DFT results

Calculations on an O atom (bonded to 2 Ga and 1 Zn; 3.86 Å from the defect) at interstitial H (charge -1; as H on metal; nearest metals Zn at 1.7 Å, Ga at 1.7 Å, Ga at 2.8 Å, Ga at 3.0 Å and Ga at 3.4 Å) in amorphous Ga-Zn-O with Ga:Zn = 2:1 with DFT (r2SCAN) (remark: not checked against measurements; a learned potential made the glass; usually not the lowest form at this charge; without the cell's charged background, about 0.2 eV higher per unit of positive charge; with the core hole its sign may differ) yield an O 1s binding energy shift in the initial-state approximation, relative to the O mean in the pristine film of 0.02 eV and a change in the atom's initial-state O 1s binding energy on introducing the defect of -0.09 eV.
Calculations on an Pd adatom at a close-packed step edge on Pd(100) with DFT (PBEsol) (remark: the same calculation in r2SCAN+rVV10 missed its lab check on metal adatoms) yield an adatom binding energy at the foot of the step, relative to the free atom (negative if bound) of -4.095 eV.
With DD-RSH-CAM, we obtain for Pb on Al's site in Al8SbAs7 (F-43m) (an ordered alloy, on the 16e site with 4 As neighbours at a mean 2.48 Å) (remark: a charge may not be stable; this method missed its lab check) a lowest value of q among the stable charge states of -1 e.
Calculations on an O atom (bonded to 1 H at 1.00 Å and 3 Ga at 1.97 to 2.20 Å; bonded to the added H; 3.2 Å into the amorphous InGa3Zn2O8 from the interface) at Ti on Ga's site with added H (charge +2; 2.7 Å into the amorphous InGa3Zn2O8 from the interface) in a stack of amorphous InGa3Zn2O8 with an amorphous HfO2 overlayer with HSE06 ΔSCF (remark: atoms' shifts narrowly missed their lab check; one small model of the interface; includes a wider rearrangement of the stack) yield an oxygen 1s binding energy minus its average over the interior of the amorphous InGa3Zn2O8 lacking the defect of 1.01 eV.
Calculations on the reaction of Al(CH3CH(CH2)CH3)2* with NiCl2* to form Al(CH3CH(CH2)CH3)2Cl* and NiCl* on Al-terminated NiAl(100) with harmonic transition-state theory on rev-vdW-DF2 (remark: this method missed its lab check on barriers) yield a log10(kf/s⁻¹) at 200 °C, per site at unit coverages of 6.5, a log10(kf/s⁻¹) at 300 °C, per site at unit coverages of 7.6, a log10(kf/s⁻¹) at 400 °C, per site at unit coverages of 8.4 and a log₁₀(k_−1/s⁻¹), reverse step, per site with θ = 1 for each reacting adsorbate, T = 300 °C of 7.9.
With ωB97M-V//r²SCAN+rVV10, we obtain for the etch step (*Ge)3GeBr + HF(g) → (*Ge)3GeF + HBr(g) (HF replacing Br) on Ge(111) with one Br on each top Ge atom (surface unit cell of 1.25 nm²) (remark: not checked against measurements) an initial-state adsorption energy E_ads (negative values indicate binding) of -0.18 eV, a ΔE (separated reactants → separated products) of 0.57 eV, a reaction energy to the adsorbed products, referenced to the separated reactants, excluding desorption of 0.30 eV and a desorption energy of the product molecule of 0.27 eV.
Calculations on a surface Ta atom (bonded to 10 Ta, and to 2 Cl and W of the adsorbate; 0.1 Å above the adsorbate-free surface's top heavy atom) beside the adsorbed product of the step WCl4* → WCl3* + Cl* (earlier: WCl5 dissociates at its bond to Cl) on clean Ta(110) surface (at a coverage of 0.81/nm²) with r²SCAN on r²SCAN+rVV10 geometries (remark: the product may have lower forms) yield a ground-state Bader charge of Ta of 0.32 e and an atoms-in-molecules (AIM) charge on Ta with the core vacancy present and its charge counted of -0.37 e.
With r²SCAN on r²SCAN+rVV10 geometries, we obtain for an N atom (in C2H6N; bonded to 2 C, and to 2 Cu of the surface) of the adsorbed product of the step SiMe3(NMe2) → SiMe3* + NMe2* on bare Cu(110) (coverage 0.93 per nm²) (remark: the product may have lower forms) a ground-state Bader charge of N of -1.14 e, an atoms-in-molecules (AIM) charge on N with the core vacancy present and its charge counted of -1.15 e and a screening electrons gained by the adsorbate with the core hole (Bader count, which overstates charge transfer) of 0.63.
Calculations on a C atom (bonded to O and Co; one of 2 alike) of intact adsorbed dicobalt hexacarbonyl tert-butylacetylene on TaN(100) (cubic, clean, distorted) (at a coverage of 0.65/nm²) with RPBE ΔSCF on r²SCAN+rVV10 geometries (remark: not checked against measurements; the thin slab distorts; the surface is metastable, as it has a lower form; a lower magnetic state wasn't used; partly dissociated, with a bond stretched by over 18%; the slab is probably too thin, so it may be 0.4 eV off) yield a core-level C 1s binding-energy shift (relative to C bonded to O and Co in gaseous CCTBA, a mean over 6 such atoms, after adding the adsorbate-free surface's work function) of -3.76 eV.
Calculations on a freestanding (112) thin film (t = 1.13 nm) of niobium monoarsenide (NbAs) (I41md) (10 atomic layers thick, different top and bottom surfaces, ordered adsorption of H (3.2 atoms/nm²) on the Nb-terminated top only, conduction along [1-10] at 300 K) with PBEsol + non-self-consistent spin-orbit coupling on rescaled r²SCAN geometries (remark: not checked against measurements; functionals differ widely on its moments) yield a Sharvin conductance per unit width with EF shifted by -0.2 eV of 1.81 G₀/nm, a Sharvin conductance per unit width with EF shifted by -0.1 eV of 2.63 G₀/nm, a Sharvin conductance per unit width with EF shifted by +0.1 eV of 3.32 G₀/nm and a Sharvin conductance per unit width with EF shifted by +0.2 eV of 2.32 G₀/nm.
With r²SCAN on r²SCAN+rVV10 geometries, we obtain for a C atom (bonded to 2 H, C and S) of intact adsorbed EtSH on pristine Cu2O (111) facet (at a coverage of 0.81/nm²) (remark: another termination may be more stable; the surface is metastable, as it has a lower form) a ground-state Bader charge of C of -0.11 e.
With hybrid DFT (HSE06), we obtain for the O–Ga complex (O_{i}–Ga_{In}) in bixbyite diindium trioxide (lowest-energy configuration for each charge state) (remark: the supercell may bias an open shell's anisotropy; not checked against measurements) a minimum principal component of the elastic dipole tensor, charge state +1, Fermi level at the valence band maximum (positive for expansion) of -1.8 eV, an intermediate principal double-force moment of the defect (elastic dipole, positive = expansive), charge +1, Fermi level at the top of the valence band of 0.9 eV and a P1 in the +1 charge state for EF = Ev (elastic dipole principal values ordered P1 ≥ P2 ≥ P3, positive for dilatation of the crystal) of 6.0 eV.
Calculations on the band of the rock of CH3 bonded to C (the 3rd highest in wavenumber of 3 such; 4 modes per cell) at the reacting site before the step ZnEt* → Zn* + Et* (earlier: ZnEt2 dissociates at its bond to Et) on clean Ir(111) surface (1.0 nm² supercell) with rev-vdW-DF2 (remark: not checked against measurements) yield an absolute IR intensity A per cell (E-field perpendicular to the surface) of 1.4 km/mol.
With ωB97M-V//ωB97X-D3(BJ), we obtain for gaseous SbH2(NEt2) (name: (diethylamido)dihydridoantimony) a N 2p character of the vertically ionized orbital of 69 %, a H 1s character of the vertically ionized orbital of 15 %, a C 2p character of the vertically ionized orbital of 8 % and a hole-orbital RMS radius (vertical ionisation) of 1.6 Å.
With hybrid DFT (HSE06), we obtain for substitutional Nb on the Ga site in 3C-gallium monophosphide (net magnetization 2 μB (q = 0), 1 μB (q = -1)) (remark: the spin is unsure; such values missed their lab check) a reorganization energy in charge state 0, from the optimized geometry of charge state -1 of 0.08 eV, a Huang–Rhys S of the final charge state 0 after a vertical transition at the geometry of charge state -1 of 3.1, an effective vibrational energy ħΩ of the charge 0 state along the 0/-1 configuration coordinate of 23 meV, a reorganization energy in charge state -1, from the optimized geometry of charge state 0 of 0.08 eV, a Huang–Rhys S of the final charge state -1 after a vertical transition at the geometry of charge state 0 of 3.0 and an effective vibrational energy ħΩ of the charge -1 state along the 0/-1 configuration coordinate of 23 meV.
Calculations on substitutional Zr on the Al site in IrAl (Pm-3m) with PBEsol on r²SCAN geometries (remark: not checked against measurements; a structure wasn't relaxed in its final electronic state) yield a defect formation energy of dissolved Zr, chemical potentials fixed by bulk Zr and bulk Al of 0.92 eV.